Computed values

Compound, Space group, System, Theory, Result
ordered SrTe0.8Se0.2, C2/m, -, HSE, formation enthalpy -2.00 eV/atom
Cr3AgSe8, C2/m, "spin-polarized, FM", r²SCAN, volume per atom 23.9 A^3/atom